Computed values

formula; space group; method; magnetization M [μB/atom]
RbRu2P2; I4/mmm; r2SCAN; 0.0
Ba2Br3CaI3; P3; r2SCAN+rVV10; 0.0
B4Os2Re5; R3m; r2SCAN; 0.0
KYZrS4; P21/m; r2SCAN+rVV10; 0.0
Br2I2Pd; P2/c; rev-vdW-DF2; 0.0
M-fergusonite lutetium niobate; -; r2SCANh; 0.0
K2NaTlF6; Fm-3m; r2SCAN; 0.0
LiOH·H2O; C2/m; HSE06; 0.0